Simulation summary

formula, symmetry, case, method, remark, result
bare Mo(110), -, "band of the umbrella of CH3 bonded to Al and Mo (one mode per cell) at the reacting site after the step AlMe3 → AlMe2* + Me*, 1.1 nm² cell", r2SCAN+rVV10, such values missed their lab check in r2SCAN+rVV10; the product may have lower forms, harmonic frequency ω 1223 cm^-1; harmonic wavenumber ν̃ of the deuterated analogue (D instead of H) 923 cm^-1
"hydroxylated α-cristobalite SiO₂(101) (single silanols, 4.9 OH/nm²)", -, "band of the umbrella of CH3 bonded to Si (3 modes per cell) at the reacting site before the step O-SiMe3* + HfCl4 → O-HfCl3* + SiMe3Cl (earlier: SiMe3(NMe2) binds at O-H and loses NMe2 as HNMe2), in-plane cell area of 1.6 nm²", PBEsol, such values missed their lab check in r2SCAN+rVV10, intensity-weighted ⟨ν̃_harm⟩ 1216 cm^-1
wurtzite aluminium nitride, No. 186, "complex formed by interstitial N and interstitial N (Nᵢ–Nᵢ), charge -2, Cs symmetry, local vibrational mode: the 2nd highest of 2, an asymmetric N-N-Al stretch", RPBE at r2SCAN's lattice, -, harmonic frequency ω 1014 cm^-1
"Ru(0001), with a quarter layer of O in hcp hollows (2×2)", -, "band of the bend of CH bonded to two C and Pt (mixed with the C-C stretch of CH bonded to two C and Pt; rock of CH3 bonded to C; the 4th highest in wavenumber of 7 such; one mode per cell) at the reacting site after the step Pt(MeCp)Me3 → Pt(MeCp)Me2* + Me*, in-plane cell area of 1.0 nm²", PBEsol, such values missed their lab check in r2SCAN+rVV10; the product may have lower forms, harmonic frequency ω 962 cm^-1
β-Si₃N₄(0001) with 6.0 OH/nm² and 6.0 NH/nm², -, "band of the N-H stretch of hydrogen-bonded NH bonded to two Si (one mode per cell) at the reacting site after the step O-H* + HfCl4 → O-HfCl3* + HCl, in-plane cell area of 1.5 nm²", HSE06-D3(BJ), such values missed their lab check in r2SCAN+rVV10; the product may have lower forms, harmonic frequency ω 3544 cm^-1
otherwise H-covered Si(111), -, "band of the Ge-H stretch of GeH bonded to three Si (one mode per cell) at the reacting site before the step Cl* + H* → HCl(g) (at two neighbouring top atoms (Ge-Cl and Ge-H)), 1.2 nm² cell", r2SCAN+rVV10, -, harmonic frequency ω 2078 cm^-1; anharmonic wavenumber ν̃_anh (Morse approximation) 1999 cm^-1; harmonic wavenumber ν̃ of the deuterated analogue (D instead of H) 1479 cm^-1